Calculated properties

Ag6AsPTe8 in Pm
functional: PET-OMAD-S (machine-learned potential)
formation energy: 0.1 eV/atom

Cu3Ag2Co2 in R3m
functional: r2SCAN
formation energy: 0.2 eV/atom

PbYBa in I4/mmm
functional: HSE06
remark: doubtful: it includes the strain energy of another functional's geometry
formation energy: -0.7 eV/atom

In2Cu2NiAuTi2 in P-4m2
functional: PBEsol
formation energy: -0.3 eV/atom

ordered MgSe0.125Te0.875 in R3m
functional: PBEsol
formation energy: -0.9 eV/atom

Sc6SiTe4S in C2/m
functional: r2SCAN
formation energy: -1.4 eV/atom

Mg2TiO4 in P4122
functional: rSCAN
remark: doubtful: it includes the strain energy of another functional's geometry
formation energy: -3.2 eV/atom
expt.: Mg2TiO4 (Fd-3m): formation enthalpy -2164 kJ/mol (298 K)

HfRb4O4 in I-42m
functional: r2SCAN
formation energy: -2.1 eV/atom

In2GaAlSe4 in I-4
functional: r2SCAN
formation energy: -0.6 eV/atom

Ga2Fe2S5 in P63/mmc
functional: mBEEF
remark: doubtful: it includes the strain energy of another functional's geometry
formation energy: -0.6 eV/atom

Bi3Ga2AlCd3Te3 in Cc
functional: r2SCAN
formation energy: -0.3 eV/atom

ordered Sn0.25Si0.75 in P-4m2
functional: LDA
remark: doubtful: it includes the strain energy of another functional's geometry
formation energy: 0.1 eV/atom